DFT results

1. SiO2 glass, one CO molecule, bottleneck geometry for a single cell: centre to nearest atom of the empty glass 2.09 Å, ring composition 7 Si and 7 O, shortest guest–glass separation C···O 2.57 Å: PBE0-D3(BJ) on r2SCAN+rVV10 geometries (remark: not checked against measurements; a learned potential made the glass) permeation activation energy EP (maximum along the most favorable pathway through the glass, measured from the free gas) 0.78 eV, diffusion activation energy ED (maximum along the most favourable pathway through the glass, measured from the most stable site) 1.08 eV
2. aqueous Si-F bond hydrolysis in the halogen-etched Si model cluster SiH2(SiH3)-F, extra explicit H2O: 3, medium: pure water, mechanism: associative: ωB97M-V/SMD//B3LYP-D4 (remark: this method missed its lab check; no saddle was found, so a constrained structure stands in for it) electronic energy of the Si–O bond-forming first transition state with respect to the separated reactants -13.7 kJ mol⁻¹
3. polar orthorhombic HfO2 doped with 6.25% Ce (cation-site basis), dopant-ordered by filling adjacent cation planes perpendicular to the Pca2_1 c axis in turn, cell and ions relaxed to zero stress, Hf30Ce2O64 cell, single-domain state, 1 along the long axis, 3 along P measured from the fluorite phase: r2SCAN+rVV10 (remark: not checked against measurements) d33 piezoelectric coefficient -2.5 pm/V, d31 piezoelectric coefficient -2.5 pm/V, d32 piezoelectric coefficient -1.9 pm/V, d15 piezoelectric coefficient -2.2 pm/V, d24 piezoelectric coefficient 6.6 pm/V, film piezoelectric modulus d33,f under substrate clamping, along c -3.92 pm/V
4. Y_S defect in a free-standing 2H-WS2 monolayer: rev-vdW-DF2 (remark: a lower bound, as the guest's own compounds aren't counted; not checked against measurements) neutral defect formation energy under W-rich conditions, with μ_Y referenced to hcp Y 0.75 eV, neutral defect formation energy under S-rich conditions, with μ_Y referenced to hcp Y 1.99 eV
5. Pca2₁ Hf0.5Zr0.5O2 with 6.25% Cd on cation sites, compensated by vacancies on 3.12% of O sites, unstressed, a single quasi-random Hf15Zr15Cd2O62 supercell, uniform P reversal in which polar and spacer layers trade places: DFT-LDA (remark: not checked against measurements) ferroelectric switching barrier 58.6 meV per formula unit, energy of the polarization-reversed state with respect to the starting state, for a fixed dopant arrangement 43.0 meV per formula unit, Ps along c (ΔP/2) 51.2 μC/cm²
6. substitutional Ni at the Si site 0.6 Å below the Co/Si-terminated CoSi(100) surface: BEEF-vdW on rescaled rev-vdW-DF2 geometries (remark: the same calculation in rev-vdW-DF2 missed its lab check on pure metals) segregation energy relative to the equivalent site 4.4 Å below the surface (negative if this site is favored) -0.16 eV
7. dissociation of [Al(OH)(H2O)5]²⁺ into [Al(OH)2(H2O)3]⁺, H2O and H⁺ in water: LC-ωPBE-D3(BJ)/SMD//B3LYP-D4 with no outer waters and a literature proton hydration energy (remark: the same calculation in ωB97M-V/SMD missed its lab check; the method's mean absolute error on like measurements is 4.1 log units) acid ionization constant (pK_a) at 25 °C 1.3
8. Hf0.5Zr0.5O2:Si (9.38 cat%) in the monoclinic P21/c phase, σ = 0, single SQS configuration, Zr15Hf14Si3O64: DFT (PBEsol) (remark: not checked against measurements; the monoclinic phase is strongly distorted) average ion-clamped dielectric constant ε∞ 4.99
9. AlSb model cluster Al(OH)2(H2O)-SbH2 at the third transition state of its aluminum–antimony bond cleavage by H3PO4 in aqueous medium, 3 further explicit waters, etchant at 1 mol/L, a path on which the metal first binds the new group; at this point: H transfer: ωB97M-V/SMD//B3LYP-D4 central Al atomic charge (IAO) 1.59 e, charge of the departing Sb atom in the intrinsic atomic orbital basis -0.18 e
10. gas-phase reaction AlCl2(OiPr) → AlHCl2 + Me2CO: ωB97M(2)//PBE0-D3(BJ) (remark: not checked against measurements) ΔrH(298 K) 175.2 kJ mol⁻¹
11. aq. reaction producing HCl + Si(OH)(SiH3)3 from H2O + SiCl(SiH3)3, 1 mol dm⁻³ in pure water, undissociated forms, no explicit solvent: LC-ωPBE-D3(BJ)/SMD//B3LYP-D4 (remark: checked against only a few measurements) ΔrG(25 °C) 23.1 kJ mol⁻¹
12. H–H pair (neutral atoms, isolated), zero of energy at infinitely separated atoms, lowest electronic state obtained: scalar-relativistic PBE0 (remark: not checked against measurements) interatomic potential energy U(r) at r = 0.05 Å 237.3 eV, interatomic potential energy U(r) at r = 0.07 Å 155.6 eV, interatomic potential energy U(r) at r = 0.1 Å 95.03 eV, interatomic potential energy U(r) at r = 0.125 Å 67.32 eV, interatomic potential energy U(r) at r = 0.15 Å 49.27 eV, interatomic potential energy U(r) at r = 0.2 Å 27.68 eV